| crystal | space group | case | theory | remark | result |
|---|---|---|---|---|---|
| hexagonal YRu2Cd3 | P6/mmm | at 20 GPa | HISS | - | density of electronic states g(E) within roughly 0.2 eV on either side of the Fermi level 0.631 states/eV per atom |
| rhombohedral ZnTiH6 | R-3m | - | PBEsol | - | density of electronic states g(E) within roughly 0.2 eV on either side of the Fermi level 0.328 states/eV per atom |
| trigonal In4As | P-3m1 | - | TM | - | density of electronic states g(E) within roughly 0.2 eV on either side of the Fermi level 0.452 states/eV per atom |
| Hf2WS5Te | P3m1 | - | r2SCAN | doubtful | density of electronic states g(E) within roughly 0.2 eV on either side of the Fermi level 0.243 states/eV per atom |
| ZrNbGe2 | P-6m2 | at 5 GPa | PBEsol | - | density of electronic states g(E) within roughly 0.2 eV on either side of the Fermi level 0.522 states/eV per atom; average electron speed at the Fermi level 5.193 10⁵ m/s |
| tetragonal TaMnNi2 | I4/mmm | on the lattice of TaMnPt2 | BEEF-vdW | - | density of electronic states g(E) within roughly 0.2 eV on either side of the Fermi level 0.926 states/eV per atom; average electron speed at the Fermi level 3.081 10⁵ m/s; spin polarization around the Fermi energy -56.07 %; maximum local spin moment 3.089 Bohr magnetons |
| rhombohedral Hf2Mo2C3 | R-3m | - | r2SCAN | - | density of electronic states g(E) within roughly 0.2 eV on either side of the Fermi level 0.509 states/eV per atom |
| rhombohedral Co3Ni | R-3m | +1.5% biaxial strain in the (0001) plane | AM05 | - | density of electronic states g(E) within roughly 0.2 eV on either side of the Fermi level 1.145 states/eV per atom; average electron speed at the Fermi level 2.912 10⁵ m/s; spin polarization around the Fermi energy -72.12 %; maximum local spin moment 1.626 Bohr magnetons; E(ε) − E(0) 7.354 meV per atom; ⟨σ∥⟩ (tension positive) 8.049 GPa |
| rhombohedral CuAu2AgIn2 | R3m | - | r2SCAN | - | density of electronic states g(E) within roughly 0.2 eV on either side of the Fermi level 0.381 states/eV per atom |
| tetragonal Ba2Cu2AsSbF2 | P4mm | - | OFR2 | - | density of electronic states g(E) within roughly 0.2 eV on either side of the Fermi level 0.367 states/eV per atom |
| cubic Nb2AlMo | Fm-3m | - | HSE06 | - | density of electronic states g(E) within roughly 0.2 eV on either side of the Fermi level 0.804 states/eV per atom; average electron speed at the Fermi level 4.172 10⁵ m/s |
| 2H-niobium diselenide | - | +3% uniaxial strain along [1-100] | MS-B86bl | - | density of electronic states g(E) within roughly 0.2 eV on either side of the Fermi level 0.929 states/eV per atom |
| hexagonal Hf3Zr3CoBi2 | P-62m | +1% biaxial strain in the (0001) plane, other dimensions held | MGGAC | - | density of electronic states g(E) within roughly 0.2 eV on either side of the Fermi level 0.630 states/eV per atom |
| tetragonal TiRu2Pt | P4/mmm | - | r2SCAN-L | - | density of electronic states g(E) within roughly 0.2 eV on either side of the Fermi level 1.016 states/eV per atom; average electron speed at the Fermi level 4.118 10⁵ m/s |
| NiAg6 | I4/mmm | - | LDA | - | density of electronic states g(E) within roughly 0.2 eV on either side of the Fermi level 0.464 states/eV per atom |
| hexagonal ordered Nb2In0.5Al0.5C | P-6m2 | on the lattice of V4InAlC2 | optB88-vdW | - | density of electronic states g(E) within roughly 0.2 eV on either side of the Fermi level 0.370 states/eV per atom |
| hexagonal HfMnC | P-62m | -2.4% biaxial strain in the (0001) plane, other dimensions held | revTPSS | - | density of electronic states g(E) within roughly 0.2 eV on either side of the Fermi level 0.528 states/eV per atom |
| cubic chromium | Pm-3n | - | MS-PBEl | - | density of electronic states g(E) within roughly 0.2 eV on either side of the Fermi level 0.546 states/eV per atom |
| cubic ZrCo4Cu | F-43m | spins tetrahedral | r2SCAN | - | density of electronic states g(E) within roughly 0.2 eV on either side of the Fermi level 1.142 states/eV per atom; maximum local spin moment 1.043 Bohr magnetons |
| orthorhombic Ta3NbRu3Co | Amm2 | +1.5% shear strain between [100] and [001] | AM05 | doubtful: the average over energy may be far from the value at the Fermi level itself, and can even change the other way | density of electronic states g(E) within roughly 0.2 eV on either side of the Fermi level 0.890 states/eV per atom |
| trigonal Nb4Mo3Co2 | P-3m1 | - | LDA | - | density of electronic states g(E) within roughly 0.2 eV on either side of the Fermi level 1.129 states/eV per atom; spin polarization around the Fermi energy 1.70 %; maximum local spin moment 0.715 Bohr magnetons |
| orthorhombic Ti2TaIr | Ama2 | - | BEEF-vdW | - | density of electronic states g(E) within roughly 0.2 eV on either side of the Fermi level 1.063 states/eV per atom |
| B11 TiAu | P4/nmm | +1.6% uniaxial strain along [001] | PBEsol | - | density of electronic states g(E) within roughly 0.2 eV on either side of the Fermi level 0.506 states/eV per atom; average electron speed at the Fermi level 4.078 10⁵ m/s; E(ε) − E(0) 1.471 meV per atom; uniaxial tensile stress (negative in compression) 1.740 GPa |
| hexagonal Y3Ni2ZnAl3 | P-62m | - | r2SCAN | - | density of electronic states g(E) within roughly 0.2 eV on either side of the Fermi level 0.518 states/eV per atom |